Simulation summary

Li6Mg4O7 (R-3m); DFT (PBEsol); constant-volume pressure rise per kelvin at 300 K from DFT-PBEsol 5.17 MPa/K
Ca2Pd4GeAs (Pmn21); DFT (PBEsol); constant-volume pressure rise per kelvin at 300 K from DFT-PBEsol 4.37 MPa/K
AlCrO3 (R-3); DFT (PBEsol); constant-volume pressure rise per kelvin at 300 K from DFT-PBEsol 3.84 MPa/K
Pa3ZrS4 (Pm-3m); DFT (PBEsol); constant-volume pressure rise per kelvin at 300 K from DFT-PBEsol 3.39 MPa/K
La8Ni4Al4I3 (P-6m2); DFT (PBEsol); constant-volume pressure rise per kelvin at 300 K from DFT-PBEsol 1.35 MPa/K
Rh4Pt2Al7 (R-3m); DFT (PBEsol); constant-volume pressure rise per kelvin at 300 K from DFT-PBEsol 5.07 MPa/K
LiAlO2 (I-42d); DFT (PBEsol); constant-volume pressure rise per kelvin at 300 K from DFT-PBEsol 2.81 MPa/K
Th2Au2InAl (P-4m2); DFT (PBEsol); constant-volume pressure rise per kelvin at 300 K from DFT-PBEsol 2.53 MPa/K